DFT results

With r2SCAN+D4, we obtain for a neutral gallium monovacancy (V_Ga) (site 1 of 2) in Ga2MgSe2Te2 [No. 1] (35-atom cell) a net spin moment of the cell of 1 μB and a largest spin moment on one atom of 0.317 μB.
Calculations on a niobium-on-titanium substitution (Nb_Ti) in barium strontium titanium selenide BaSrTiSe4 [No. 11] (1 in 4) with BLYP yield a net spin moment of the cell of 0.997 μB and a largest spin moment on one atom of 0.618 μB.